First-principles data

Compound, Space group, Case, lab value, Theory, Remark, Specific surface energy [J m⁻²]
In₃PdRu₂Sc₃(101̄0) slab, P6̄2m, 6.6 Å film, -, MS-PBEl, doubtful: it includes the strain energy of another functional's geometry, 1.54
Y5NiSe4, I4/m, "(100) surface, 8.9 Å film", -, r2SCAN+rVV10, -, 1.23
PuSrO₄(112̄0) slab, R3̄m, 5.8 Å film, -, LDA+U, doubtful: it includes the strain energy of another functional's geometry, 1.02
RbKCaH4, I4mm, "(100) surface, 11.0 Å film", -, TPSS, doubtful: it includes the strain energy of another functional's geometry, 0.26
Y₃Te₂Se(1 0 0) slab, I4/mmm, 8.4 Å film, -, GAM, doubtful: it includes the strain energy of another functional's geometry, 0.61
ZnHgS₂(0 1 0) slab, Pmc2₁, 13.8 Å film, -, PBEsol, -, 0.26
Ti₂Se₃(101̄1) slab, R3̄c, 10.3 Å film, -, HSEsol, doubtful: it includes the strain energy of another functional's geometry, 0.91
Rb5AgAs2, R-3m, "(11-20) surface, 8.9 Å film", -, PBEsol, -, 0.33
NbLi₂F₆(101̄0) slab, P3̄1m, 8.6 Å film, -, PBEsol, -, 0.28
SnPdAu₂(1 0 0) slab, I4̄m2, 4.1 Å film, -, r2SCAN+SOC, -, 0.93
Pb₃ZnCa₅(112̄0) slab, P6₃/mcm, 9.4 Å film, -, PET-OMAD-S (machine-learned potential), -, 0.75
VRu3, P63/mmc, "(0001) surface, 8.4 Å film", -, HISS, doubtful: it includes the strain energy of another functional's geometry, 2.31
Fe, Fm-3m, "(111) surface, 9.8 Å film", "Fe (δ, Im-3m): mean surface energy = 2.08 J/m² (polycrystal)", PET-OMat-S (machine-learned potential), -, 2.49
ZrCo2As2, P4/nmm, "(100) surface, 4.0 Å film", -, PBEsol, -, 1.10
Bi₂HgRb₂Cs₂(112̄0) slab, R3̄m, 12.7 Å film, -, r²SCAN, -, 0.20
MoLu₂O₆(1 0 1) slab, I4̄2m, 15.4 Å film, -, PET-MAD-S 1.6 (machine-learned potential), -, 0.92
Ga₃ZnCo₄(1 1 0) slab, P4/mmm, 4.0 Å film, -, PET-OMat-S (machine-learned potential), -, 1.47
Sn₂InAg(1 1 0) slab, P4/mmm, 7.0 Å film, -, r2SCAN+SOC, -, 0.36
BiTi₂Hf₂Sb(1 0 0) slab, I4mm, 4.0 Å film, -, r²SCAN, -, 1.55
Pd2CuIn, P3m1, "(11-20) surface, 7.3 Å film", -, PET-MAD-S 1.6 (machine-learned potential), -, 0.93
TcCoSr₂O₆(1 0 0) slab, I4/m, 8.2 Å film, -, HSE06, not the ground state; doubtful: it includes the strain energy of another functional's geometry, 0.67
InGeI₃(1 1 0) slab, Cmcm, 4.1 Å film, -, LDA, doubtful: it includes the strain energy of another functional's geometry, 0.31
LiScPdGe, F-43m, "(110) surface, 6.6 Å film", -, r²SCAN, -, 1.20
Sn₂In₂Ag₅(0 1 0) slab, P1̄, 10.1 Å film, -, HSE06, doubtful: it includes the strain energy of another functional's geometry, 0.50
SnSr₂Sb₂(1 0 0) slab, P4/mbm, 12.3 Å film, -, PBEsol, -, 0.47
AlInP₂(1 1 0) slab, I4̄2d, 8.0 Å film, -, PBEsol, -, 0.83
ZnCrZr₂(1 1 0) slab, P4/mmm, 11.5 Å film, -, LDA, doubtful: it includes the strain energy of another functional's geometry, 2.26
Pd₂YGe₂(1 0 0) slab, I4/mmm, 6.3 Å film, -, PBEsol, -, 1.50
Sc₇Ge₂Te₂(0 1 0) slab, Imm2, 20.6 Å film, -, r²SCAN, -, 1.48
Nb₂Ta₄C₅(1 1 0) slab, C2/m, 4.5 Å film, -, HSE06, doubtful: it includes the strain energy of another functional's geometry, 3.14
BiOsSe(0 1 0) slab, P2₁/c, 12.8 Å film, -, TPSS, doubtful: it includes the strain energy of another functional's geometry, 0.94
Sc2Pd2Sn, P4/mbm, "(100) surface, 11.2 Å film", -, r2SCAN+SOC, doubtful: it includes the strain energy of another functional's geometry, 1.44